First-principles data

orthorhombic bismuth thioiodide (BiSI) (Pnma), (010) surface plane, t_film = 8.3 Å
functional: PBE
average distance from each atom to its closest neighbor: 2.707 Å
film thickness (nucleus to nucleus): 6.874 Å
closest atom–atom distance: 2.541 Å